Calculated properties

According to B3LYP-D4/C-PCM, the first transition state in the aqueous oxidation of the Si-H bond of Si(SiH3)2F-H (a cluster model of silicon) by peracetic acid with HF (3 further explicit waters, etchant at 1 mol/L, its parts already together, multistep oxidation; at this point: Si-O forms and H transfer) has a d(Si–H) for the bond to the leaving group of 1.485 Å, an imaginary frequency magnitude of 222 cm^-1, a Si-O distance (forming bond) of 2.172 Å and an angle between the forming bond and the leaving-group bond of 76 °.